DFT results

We ran HSE06 on r2SCAN geometries on an O atom (bonded to 3 In and 1 Ga; 3.18 Å from the defect) at interstitial H (charge -1; as H on metal; nearest metals Zn at 1.6 Å, In at 2.4 Å, Ga at 2.9 Å, In at 3.0 Å and In at 3.0 Å) in amorphous 4:1:1 indium-gallium-zinc oxide (remark: such values missed their lab check; a learned potential made the glass; usually not the lowest form at this charge) and found that its ¹⁷O quadrupolar coupling constant C_Q is 2.40 MHz.
We ran r2SCAN on an O atom (bonded to 2 In, 1 Ga and 1 Zn; to 1 In, 1 Ga and 1 Zn without the defect; 2.61 Å from the defect) at interstitial H (charge +1; as a hydroxyl; nearest metals Zn at 2.4 Å, In at 2.5 Å, Zn at 2.5 Å, Ga at 2.6 Å and Zn at 2.7 Å) in amorphous 3:2:1 indium-gallium-zinc oxide (remark: such values missed their lab check; a learned potential made the glass) and found that its ¹⁷O quadrupolar coupling constant C_Q is -4.27 MHz and its asymmetry parameter of the nuclear quadrupole interaction is 0.70.
We ran r2SCAN on an O atom (bonded to 3 Ga; 2.94 Å from the defect) at interstitial H (charge -1; as a hydroxyl; nearest metals Ga at 2.4 Å, Ga at 2.5 Å, Ga at 2.5 Å, Ga at 2.7 Å and Ga at 2.8 Å) in amorphous In-Ga oxide (In:Ga = 1:5) (remark: such values missed their lab check; a learned potential made the glass; metals trap two of the electrons, and in HSE06 such forms are almost never as stable as charge +1) and found that its ¹⁷O quadrupolar coupling constant C_Q is 5.23 MHz and its asymmetry parameter of the nuclear quadrupole interaction is 0.18.
When an O atom (bonded to 1 Ga and 2 Zn; 3.20 Å from the defect) at interstitial H (charge -1; as a hydroxyl; nearest metals Zn at 2.3 Å, Zn at 2.4 Å, In at 2.4 Å, Zn at 2.5 Å and Ga at 3.3 Å) in amorphous 2:1:2 indium-gallium-zinc oxide is calculated with HSE06 on r2SCAN geometries (remark: such values missed their lab check; a learned potential made the glass; it may ionize in a larger cell; metals trap two of the electrons, and in HSE06 such forms are almost never as stable as charge +1), the ¹⁷O quadrupolar coupling constant C_Q is 5.03 MHz.